Formula; Symmetry; Case; Functional; Result
Al₂In₅Sb₇; Cm; Sn-for-In substitution (Sn_{In}) (site 1 of 5), 1/15 substitution; r2SCAN; "a 7.919 Å; lattice constant b 4.579 Å; unit cell dimension c 26.19 Å; mean distance between the dopant and its 4 nearest neighbours 2.863 Å; relative change in mean atomic volume 0.873 %"
orthorhombic TiCaO₃; -; Bi-for-Ca substitution (Bi_{Ca}), Bi doping level: 25%; r2SCAN; "a 5.497 Å; lattice constant b 7.685 Å; unit cell dimension c 5.395 Å; mean distance between the dopant and its 8 nearest neighbours 2.504 Å; relative change in mean atomic volume 2.280 %"
TiZrHf₂N₂; Amm2; -; r2SCAN; "a 3.210 Å; lattice constant b 7.534 Å; unit cell dimension c 7.338 Å; crystallographic density Dx 9.809 g cm⁻³; mean NN distance 2.167 Å; separation of the closest pair of atoms 2.094 Å"
Co₈Zr₃Sc; R3m; -; r2SCAN; "a 4.825 Å; unit cell dimension c 23.64 Å"
Ir₄MgSr₂Sb₃; C222; Pd-for-Ir substitution (Pd_{Ir}) (site 1 of 3), 1/12 substitution; r2SCAN; "a 6.236 Å; lattice constant b 6.248 Å; unit cell dimension c 11.07 Å; mean distance between the dopant and its 4 nearest neighbours 2.675 Å; relative change in mean atomic volume 0.681 %"
La6Rh2CoAu; R3; Pd substituting for Rh (next to 1 Au and 6 La), 1 in 8; r2SCAN; "a 7.176 Å; unit cell dimension c 19.97 Å; mean distance between the dopant and its 7 nearest neighbours 3.009 Å; relative change in mean atomic volume 0.153 %"
Fe₈NbMg₃; Cm; Cu-for-Fe substitution (Cu_{Fe}) (site 3 of 4), 1/24 substitution; r2SCAN; "a 8.549 Å; lattice constant b 4.914 Å; unit cell dimension c 8.512 Å; mean distance between the dopant and its 6 nearest neighbours 2.491 Å; relative change in mean atomic volume 0.333 %"
InFe₂Hf₃; P4/mmm; -; r2SCAN; "a 3.063 Å; unit cell dimension c 11.17 Å; crystallographic density Dx 12.08 g cm⁻³; mean NN distance 2.750 Å; separation of the closest pair of atoms 2.687 Å"
thortveitite-type In₂Si₂O₇; -; Ge-for-In substitution (Ge_{In}), 1/6 substitution; r2SCAN; "a 6.636 Å; lattice constant b 8.603 Å; unit cell dimension c 4.684 Å; mean distance between the dopant and its 6 nearest neighbours 2.115 Å; relative change in mean atomic volume -1.027 %"
ZnBeGe₂N₄; Ama2; -; HSE06; "a 6.171 Å; lattice constant b 6.179 Å; unit cell dimension c 8.633 Å; crystallographic density Dx 5.562 g cm⁻³; mean NN distance 1.849 Å; mean interatomic distance between zinc and its 4 nearest neighbouring atoms 2.010 Å"
In₂ZnS₂Se₂; P1; Ni-for-Zn substitution (Ni_{Zn}), 1/5 substitution; r2SCAN; "a 5.601 Å; lattice constant b 5.611 Å; unit cell dimension c 6.945 Å; mean distance between the dopant and its 4 nearest neighbours 2.351 Å; relative change in mean atomic volume -0.560 %"
VTi₇Si₈; Pmmm; Al-for-Si substitution (Al_{Si}) (next to 4 Si, 7 Ti and 1 V), 1/16 substitution; r2SCAN; "a 4.119 Å; lattice constant b 7.250 Å; unit cell dimension c 7.624 Å; mean distance between the dopant and its 12 nearest neighbours 2.732 Å; relative change in mean atomic volume 0.410 %"
SrIrGe2; C2/c; Ca substituting for Sr, 1 in 8; r2SCAN; "a 4.512 Å; lattice constant b 17.42 Å; unit cell dimension c 4.305 Å; mean distance between the dopant and its 15 nearest neighbours 3.347 Å; relative change in mean atomic volume -0.698 %"
AlIrFeTa; I-4m2; -; PBEsol; "a 4.288 Å; unit cell dimension c 6.079 Å"
Sc₄S₃; Cmmm; Br-for-S substitution (Br_{S}) (site 1 of 2), 1/12 substitution; r2SCAN; "a 7.281 Å; lattice constant b 10.20 Å; unit cell dimension c 3.645 Å; mean distance between the dopant and its 6 nearest neighbours 2.863 Å; relative change in mean atomic volume 0.989 %"
PtTe₅; Cmmm; Au-for-Pt substitution (Au_{Pt}), 1/6 substitution; r2SCAN; "a 4.061 Å; lattice constant b 15.26 Å; unit cell dimension c 6.114 Å; mean distance between the dopant and its 6 nearest neighbours 2.960 Å; relative change in mean atomic volume -0.276 %"
CuPdPtFe; I-4m2; Al-for-Pt substitution (Al_{Pt}), 1/8 substitution; r2SCAN; "a 3.905 Å; unit cell dimension c 7.109 Å; mean distance between the dopant and its 12 nearest neighbours 2.667 Å; relative change in mean atomic volume -0.223 %"
Al₂LaCaSi₂; P-3m1; Na-for-Ca substitution (Na_{Ca}), 1/4 substitution; r2SCAN; "a 4.203 Å; unit cell dimension c 8.974 Å; mean distance between the dopant and its 12 nearest neighbours 3.287 Å; relative change in mean atomic volume 0.658 %"
SrPtGa3; I4mm; -; r2SCAN; "a 4.373 Å; unit cell dimension c 10.68 Å; crystallographic density Dx 7.998 g cm⁻³; mean NN distance 2.671 Å; separation of the closest pair of atoms 2.502 Å"
Au9Ga2Bi; P6/mmm; Cd substituting for Ga, 1 in 6; r2SCAN; "a 8.895 Å; unit cell dimension c 3.277 Å; mean distance between the dopant and its 9 nearest neighbours 2.800 Å; relative change in mean atomic volume 0.580 %"
Ga₄Pd₃Ba; P4/mmm; Al-for-Ga substitution (Al_{Ga}), 1/16 substitution; r2SCAN; "a 4.381 Å; unit cell dimension c 8.323 Å; mean distance between the dopant and its 9 nearest neighbours 2.801 Å; relative change in mean atomic volume -0.065 %"
B₅N₄P; I-4; S-for-N substitution (S_{N}), 1/16 substitution; r2SCAN; "a 6.120 Å; unit cell dimension c 3.863 Å; mean distance between the dopant and its 4 nearest neighbours 1.874 Å; relative change in mean atomic volume 3.544 %"
Rb₂Sb₂Al₂O₇; P-3m1; N-for-O substitution (N_{O}) (5-fold site), 1/14 substitution; HSE06; "a 5.712 Å; unit cell dimension c 8.542 Å; mean distance between the dopant and its 2 nearest neighbours 1.958 Å; relative change in mean atomic volume 1.074 %"
AlSb; F-43m; B-for-Al substitution (B_{Al}), 1/27 substitution; HSE06; "a 6.136 Å; mean distance between the dopant and its 4 nearest neighbours 2.376 Å; relative change in mean atomic volume -1.629 %"
In₄PdSr; P2₁/m; -; r2SCAN; "a 4.580 Å; lattice constant b 7.551 Å; unit cell dimension c 8.874 Å"
Rb4HCl3; Cmmm; S substituting for Cl (site 1 of 2), 1 in 12; r2SCAN; "a 9.156 Å; lattice constant b 13.04 Å; unit cell dimension c 4.644 Å; mean distance between the dopant and its 6 nearest neighbours 3.386 Å; relative change in mean atomic volume 0.529 %"
NbW2MoCo8; P-4m2; Ti substituting for W, 1 in 4; r2SCAN; "a 4.731 Å; unit cell dimension c 6.709 Å; mean distance between the dopant and its 16 nearest neighbours 2.818 Å; relative change in mean atomic volume 0.090 %"
CoBaGe; P4/nmm; -; PBEsol; "a 3.990 Å; unit cell dimension c 9.732 Å; crystallographic density Dx 5.764 g cm⁻³; mean NN distance 2.636 Å; mean interatomic distance between germanium and its 4 nearest neighbouring atoms 2.322 Å"
Hf₅Te₄; I4/m; Ru-for-Hf substitution (Ru_{Hf}) (12-fold site), 1/15 substitution; r2SCAN; "a 10.70 Å; unit cell dimension c 3.790 Å; mean distance between the dopant and its 12 nearest neighbours 3.037 Å; relative change in mean atomic volume -0.459 %"
AlGa₃Sb₄; Pm; In-for-Al substitution (In_{Al}), 1/4 substitution; r2SCAN; "a 7.170 Å; lattice constant b 4.344 Å; unit cell dimension c 7.529 Å; mean distance between the dopant and its 4 nearest neighbours 2.797 Å; relative change in mean atomic volume 1.139 %"
Al₂Ga₂InP₅; I-4m2; -; PBEsol; "a 3.914 Å; unit cell dimension c 27.73 Å; crystallographic density Dx 3.621 g cm⁻³; mean NN distance 2.383 Å; separation of the closest pair of atoms 2.363 Å"
tetragonal PtS; -; vanadium-for-Pt substitution, 1/16 substitution; r2SCAN; "a 3.495 Å; unit cell dimension c 6.157 Å; mean distance between the dopant and its 4 nearest neighbours 2.410 Å; relative change in mean atomic volume 0.680 %"